crystal	space group	theory	result
Ag2CO3	P21/m	HSE06	calculated Eg (direct) 2.66 eV
Tl2BrCl	R-3m	HSE06	calculated Eg (direct) 2.83 eV
Ga2H7Na	P21	HSE06	calculated Eg (direct) 6.23 eV
VBrCl	I41md	r2SCAN+U	calculated Eg (direct) 3.08 eV
GeHf2O6	P321	HSE06	calculated Eg (direct) 5.52 eV; D_calc 8.59 g cm⁻³
Li7Ni3O10	C2/m	r2SCAN+U	calculated Eg (direct) 0.18 eV
NaYCu2O4	P4/mmm	HSE06	calculated Eg (direct) 3.25 eV
BaAg2SiO4	I222	r²SCAN	calculated Eg (direct) 2.10 eV